DFT results

formula & symmetry & method & direct-transition absorption onset at α = 1 × 10⁴ cm⁻¹ [eV] & computed absorption onset relative to the band gap [eV] & direct-transition absorption onset at α = 10 × 10⁴ cm⁻¹ [eV] & α$_{dir}$(589 nm) [per μm] & ideal solar cell efficiency for a 0.5 μm thick absorber with direct absorption only [%] \\
\hline
PaSrO$_2$N & #140 & r²SCAN shifted to the HSE06 gap & 4.42 & 0.93 & 5.36 & 0.00 & 0.0 \\
Mn$_2$RaO$_4$ & #11 & r²SCAN+U shifted to the HSE06 gap & 3.92 & 0.76 & 4.85 & 0.00 & 0.8 \\
C$_{13}$H$_{12}$O$_6$ & #4 & r²SCAN+rVV10 shifted to the HSE06 gap & 5.47 & 0.43 & 5.53 & 0.00 & 0.0 \\
W$_2$TlCsO$_8$ & #164 & r²SCAN shifted to the HSE06 gap & 5.09 & 0.20 & 5.65 & 0.00 & 0.0 \\
Fr2MgF4 & I4/mmm & r²SCAN shifted to the HSE06 gap+SOC & 7.31 & 0.06 & 8.20 & 0.00 & 0.0 \\
LiThBr5 & C2/c & r²SCAN+rVV10 shifted to the HSE06 gap & 4.94 & 0.01 & 5.17 & 0.00 & 0.0 \\
Mo$_2$FeAgO$_8$ & #15 & r²SCAN+U shifted to the HSE06 gap & 2.99 & 0.10 & 3.74 & 0.00 & 4.3 \\
MgBaSiS$_4$ & #11 & r²SCAN shifted to the HSE06 gap & 4.16 & 0.63 & 4.76 & 0.00 & 0.2 \\
SrIF & P4/nmm & r²SCAN shifted to the HSE06 gap+SOC & 5.40 & 0.20 & 5.84 & 0.00 & 0.0 \\
CdTlI$_3$ & #62 & r²SCAN+rVV10 shifted to the HSE06 gap & 3.20 & 0.37 & 3.60 & 0.00 & 3.2 \\
PtN$_2$S$_2$ & #12 & r²SCAN+rVV10 shifted to the HSE06 gap & 2.79 & 0.12 & 2.84 & 0.00 & 6.8 \\
NaBaClF2 & P4mm & r²SCAN shifted to the HSE06 gap & 7.04 & 0.02 & 7.75 & 0.00 & 0.0 \\